Simulation summary

Formula  Symmetry  Method  Mean atomic volume [Å³ per atom]
In2RuZr6  No. 189  LDA  21